Simulation summary

Calculations on ZnMn₂SnO₆ (space group R3) with mBEEF yield a largest single-site spin moment (m_max) of 4.351 μ_B.
Calculations on Cr2MoVN4 (space group P3m1) with MACE-MPA-0 (machine-learned potential) yield a lowest ω_opt(Γ) (< 0 if imaginary) of 123.0 1/cm.
With DFT (r2SCAN), we obtain for CaCu₂SiAs (space group I4mm) (on the lattice of CaPd2SiAs) a phonon-limited in-plane resistivity ρ_ab at 300 K of 18.49 micro-ohm cm, a ρ_c (phonon-limited, 300 K) of 19.76 micro-ohm cm, a λ of 0.314 and a conduction-electron mean free path at 300 K of 10.94 nm.
With PET-OMAD-S (machine-learned potential), we obtain for MgLaRh₄ (space group F4̄3m) a G_VRH of 39.05 GPa, a Hill Young's modulus E_H of 107.8 GPa, an elastic tensor component C11 of 189.0 GPa, an elastic tensor component C12 of 130.7 GPa, an elastic tensor component C44 of 47.49 GPa and an isotropic Poisson ratio (VRH) of 0.380.
With hybrid DFT (HSE06), we obtain for KFeI₄ (space group P4̄) a magnetization M of 0.00 μ_B/atom.
With r2SCAN+D4, we obtain for Sr3CaO4 (space group Pm-3m) a calculated electronic band gap of 3.82 eV.
With DFT-PBEsol, we obtain for Ba₃SnO₄ (space group I4/mmm) a mean density of states in a window of roughly ±0.2 eV centred on E_F of 0.241 states/eV per atom, a G_VRH of 30.57 GPa, a Hill Young's modulus E_H of 80.09 GPa, an elastic tensor component C11 of 156.3 GPa, an elastic tensor component C12 of 78.69 GPa and an elastic tensor component C13 of 27.66 GPa.
With DFT-PBEsol, we obtain for ordered Al₀.₂₅Ga₀.₇₅P (space group P3m1) (remark: without LO-TO splitting) a highest optical phonon frequency at Γ of 443 1/cm.
Calculations on YSc2InN4 (space group P4mm) (+0.75% biaxial strain in the (001) plane) with GW (G₀W₀@r2SCAN) yield a calculated min. direct gap of 1.413 eV.
With MACE-MPA-0 (machine-learned potential), we obtain for PdPt₇Si₄ (space group I4̄2m) a G_VRH of 48.88 GPa, a Hill Young's modulus E_H of 134.8 GPa, a Γ-point frequency of the computational cell's topmost phonon branch of 374.0 1/cm, an isotropic Poisson ratio (VRH) of 0.378, a longitudinal sound speed in the polycrystalline material of 4.219 km/s and a transverse sound velocity v_t of the polycrystalline aggregate of 1.866 km/s.
Calculations on IrRhZnGa (space group F4̄3m) with vdW-DF-C09 yield a volume per atom of 13.5 Å^3/atom.
With rVV10, we obtain for SnO₂ (tin dioxide) (space group P3̄m1) a lowest ω_opt(Γ) (< 0 if imaginary) of 372.0 1/cm.
Calculations on In₃Ga₂P₂Sb₃ (space group R3m) with DFT-PBEsol yield a lowest ω_opt(Γ) (< 0 if imaginary) of 25.88 1/cm.
With DFT-PBEsol, we obtain for ordered In₀.₅Ga₀.₅Se (space group Pmn2₁) a Debye temperature (elastic) of 221.6 K.
Calculations on K₄ZnNiSe₄ (space group C2/m) with SevenNet-l3i5 (machine-learned potential) yield a volume per atom of 27.8 Å^3/atom.
With HSE03, we obtain for TaTiNb₄Si₄ (space group P4/m) (+1% biaxial strain in the (001) plane, other dimensions held) a calculated electronic band gap of 0.00 eV.
With DFT (r2SCAN), we obtain for La₄Ga₄O₄Se₃S₅ (space group Pm) an E_form of -2.11 eV/atom.
With DFT-PBEsol, we obtain for InB₃P₃As (space group P3m1) a lowest ω_opt(Γ) (< 0 if imaginary) of 32.30 1/cm.
Calculations on Pb₃Mg₃Se₅Te (space group P3m1) with MACE-MPA-0 (machine-learned potential) yield a volume per atom of 34.4 Å^3/atom.
Calculations on TiZrC2 (space group R-3m) with MACE-MPA-0 (machine-learned potential) yield a lowest ω_opt(Γ) (< 0 if imaginary) of 189.7 1/cm.
With r2SCAN+D3(BJ), we obtain for Bi2In2S5O (space group P1) a mean electronic dielectric constant ε_∞ of 8.897 and a mean long-wavelength refractive index of 2.983.
Calculations on zinc-blende aluminum phosphide with DFT (LDA) yield a volume per atom of 20.1 Å^3/atom.
Calculations on MoTiAl2 (space group P4/mmm) with TM yield an E_form of -0.32 eV/atom.
With DFT (r2SCAN), we obtain for RbCdIrCl6 (space group P312) (remark: doubtful) an electron band mass of 5.01 m_e.